When the elementary step (CH₃)₂NNH₂* + * → N(CH₃)₂* + NH₂* on Mo(110) is calculated with optB88-vdW//rev-vdW-DF2 (remark: the same calculation in rev-vdW-DF2 missed its lab check), the activation barrier from the adsorbed reactant is 0.29 eV and the energy of the transition state relative to the gas-phase reactant is -1.51 eV.

We ran ωB97M-V/SMD//B3LYP-D4 on the third intermediate in the aqueous cleavage of the Si-N bond of Si(NH2)3-NHSi(OH)3 (a cluster model of silicon nitride) by H3PO4 (3 further explicit waters, etchant at 1 mol/L, associative path; at this point: adduct) and found that its Si-N Wiberg bond order (bond to the leaving group) is 0.45, its intrinsic atomic orbital charge on the central Si is 1.74 e, its intrinsic atomic orbital charge on the leaving N is -0.96 e and its Si-O Wiberg bond order (new bond) is 0.63.

We ran r²SCAN+rVV10 on tetragonal (P42/nmc) Hf$_{0.5}$Zr$_{0.5}$O$_2$:Y with Y at a cation-site fraction of 6.25% and compensating V_O at an O-site fraction of 1.56% (in-plane lattice fixed to the polar phase's (001) plane at 0% biaxial strain, most stable orientation of this phase, one Hf$_{15}$Zr$_{15}$Y$_2$O$_{63}$ special quasirandom structure) (remark: the tetragonal cell is distorted, and is tetragonal only on average) and found that its effective coordination number of O is 3.3 and its mean bond length of O is 2.146 Å.

We ran scalar-relativistic Hartree-Fock on an isolated pair of neutral Y and Sb atoms (lowest electronic state found, head-on collision, by centre-of-mass energy) (remark: not checked against measurements) and found that its distance of closest approach (at 1 eV) is 2.317 Å, its distance of closest approach (at 3 eV) is 2.152 Å, its distance of closest approach (at 10 eV) is 1.883 Å, its distance of closest approach (at 30 eV) is 1.579 Å, its distance of closest approach (at 100 eV) is 1.242 Å and its distance of closest approach (at 300 eV) is 0.954 Å.

We ran RPBE on Mg(0001) single-crystal surface and found that its work function is 3.73 eV.

When Si$_3$Ge (P-4m2) doped with arsenic to 7.5×10²⁰ cm⁻³ (2.08% of the silicon sites) (ordered alloy, periodic array of neutral dopants, site beside 2 Si and 2 Ge, at the undoped r2SCAN lattice, site symmetry mm2, no spin-orbit coupling) is calculated with HSE06 on r²SCAN geometries (remark: this method missed its lab check; another form is close in energy, and other methods may prefer it), the calculated change in the band gap on doping (between the host-like band edges) is -0.015 eV.

When interstitial Ta in β-Ga2O3 (space group C2/m) (in the growth that favours it most, with chemical potentials relative to the elements of -2.49 eV for Ta) is calculated with r²SCAN with HSE06 band edges (remark: a lower state may be missing; an unsure finite-size correction; not checked against measurements), the formation energy with Fermi level at valence band top (charge +5) is -9.61 eV, the formation energy with Fermi level at valence band top (charge +4) is -6.38 eV, the formation energy with Fermi level at valence band top (charge +3) is -4.05 eV and the formation energy with Fermi level in mid gap is 0.88 eV.

When the reaction OH(surface) + 1/2 Br2(g) → Br(surface) + 1/2 O2(g) + 1/2 H2(g) on Br-substituted GaN(0001) (5.7 OH replaced per nm², top Ga initially 75% OH-capped and 25% H$_2$O-capped) (simulation cell with a 1.05 nm² cross-section parallel to the surface) is calculated with rev-vdW-DF2//r²SCAN+rVV10 (remark: not checked against measurements; a rebuilt layer, which a real surface needn't reach; the polar slab has an unscreened field; the starting surface has a lower form), the mean reaction energy (from zero up to this coverage) is 1.50 eV.